When SrInGaSe<sub>4</sub> (space group I222) is calculated with rMS-RPBEl, the formation energy is -0.98 eV/atom. We ran PET-OMat-S (machine-learned potential) on Hg<sub>4</sub>Be<sub>3</sub>Se<sub>2</sub>Te<sub>5</sub> (space group R3m) and found that its formation energy is -0.19 eV/atom. We ran DFT-PBEsol on Ba<sub>3</sub>TiSe<sub>5</sub> (space group I4/mcm) and found that its formation energy is -1.78 eV/atom. We ran DFT-PBEsol on tetragonal double perovskite Sr<sub>2</sub>CaWO<sub>6</sub> and found that its formation energy is -2.89 eV/atom. When PbHg<sub>2</sub>ZnTe<sub>4</sub> (space group Pmm2) is calculated with rVV10, the formation energy is -0.13 eV/atom. When LaYSeS (space group R3m) is calculated with DFT-PBEsol, the formation energy is -2.09 eV/atom. When TiSi4C5 (space group I-4) is calculated with LAK (remark: doubtful: it includes the strain energy of another functional's geometry), the formation energy is -0.21 eV/atom. We ran DFT-PBEsol on Tl2SnZn2Te4 (space group C2/m) and found that its formation energy is -0.28 eV/atom.